Simulation summary

| Crystal | Symmetry | Theory | Bulk modulus [GPa] |
|---|---|---|---|
| Al₂RhNi | P4/mmm | PET-OMat-S (machine-learned potential) | 172 |